First-principles data

Calculations on the band of the bend of SiH bonded to three Si (4 modes per cell) at the reacting site after the step SiH2Cl2(g) → SiH2Cl* + Cl* (at two bonded surface atoms (bare Si and bare Si)) on H/Si(110) (H-capped everywhere but the reacting site) (1.3 nm² surface cell) with DFT (PBEsol) (remark: not checked against measurements; the product may have lower forms) yield an infrared band strength per cell for out-of-plane polarisation of 1.5 km/mol.
Calculations on the band of the rock of CH2 bonded to C and Si (mixed with the rock of CH2 bonded to two C; the lower in wavenumber of 2 such; one mode per cell) at the reacting site after the step O-H* + Si(nPr)(OMe)3 → O-Si(nPr)(OMe)2* + MeOH on amorphous SiO2 with 4.1 OH per nm² (1.5 nm² cell) with rev-vdW-DF2 (remark: not checked against measurements; one small patch, and a learned potential made the glass; the product may have lower forms; less sure, as it couples to atoms that were held) yield an infrared band strength per cell for out-of-plane polarisation of 6.8 km/mol.